Rb2VSe5 in C2 by r²SCAN+rVV10 → spacing between the uppermost valence band and the next one of like spin 0.00 eV